First-principles data

the aqueous cleavage of the Si-C bond of Si(OH)3-CH2CH2SiH3 (a cluster model of SiC or SiCO) by water, 3 further explicit waters, in pure water, direct path with no adduct
functional: ωB97M-V/C-PCM//B3LYP-D4
remark: this method missed its lab check; the change with temperature is unreliable
log10 of the reaction rate per bond in 1/s from the Eyring equation for pure water at 80 °C: -19.3
log10 of the reaction rate per bond in 1/s from the Eyring equation for pure water at 160 °C: -15.1